Simulation summary

CuPt₂Pd₂ in Cmcm, #63 | r2SCAN meta-GGA | DOS near E_F (about ±0.2 eV): 1.424 states/eV per atom